crystal & space group & case & method & remark & highest phonon wavenumber at q = 0 (without LO–TO splitting) [1/cm] \\
\hline
Hg$_2$Cd$_2$PbSe$_5$ & I$\bar{4}$m2, tetragonal & - & DFT (r2SCAN) & without LO-TO splitting & 181 \\
CaB$_2$HfO$_6$ & R$\bar{3}$c, rhombohedral & - & HISS+SOC & without LO-TO splitting & 1305 \\
LaPdMnGe2 & I-4m2 & +2% biaxial strain in the (110) plane, other dimensions held & DFT (r2SCAN) & without LO-TO splitting & 211 \\
MgHg3Se2Te2 & Cmm2 & - & PET-OMat-S (machine-learned potential) & without LO-TO splitting & 266 \\
AlGa$_4$InP$_6$ & P3m1, trigonal & - & hybrid DFT (HSE06) & without LO-TO splitting & 466 \\
Hf$_2$SSe$_3$ & P$\bar{3}$m1, trigonal & - & rVV10 & without LO-TO splitting & 276 \\
AuAsS & Pnma, orthorhombic & - & DFT-PBEsol & without LO-TO splitting & 348 \\
ZnCd$_3$Se$_3$Te & Pm, monoclinic & - & Stillinger-Weber (force field) & without LO-TO splitting & 302 \\
CuZnGaSe3 & Cm & - & DFT (r2SCAN) & without LO-TO splitting & 263 \\
Cd$_4$Sr$_4$SiGe$_3$ & I4mm, tetragonal & - & DFT (r2SCAN) & without LO-TO splitting & 214 \\
Zn$_4$SeTe$_3$ & P3m1, trigonal & - & PET-OMat-S (machine-learned potential) & without LO-TO splitting & 207 \\
PtRhTi$_2$Si$_2$ & P$\bar{6}$m2, hexagonal & - & hybrid DFT (HSE06) & without LO-TO splitting & 353 \\
AuInI$_2$ & C2/m, monoclinic & - & DFT (r2SCAN) & without LO-TO splitting & 190 \\
CsCl-type AlCo & - & +3% biaxial strain in the (111) plane, other dimensions held & EAM (force field) & without LO-TO splitting & 277 \\
Hg$_2$SnTl$_2$Te$_4$ & C2/m, monoclinic & - & DFT (LDA) & without LO-TO splitting & 134 \\
Al$_2$Pt$_2$LuMg & P$\bar{3}$m1, trigonal & - & DFT-PBEsol & without LO-TO splitting & 344 \\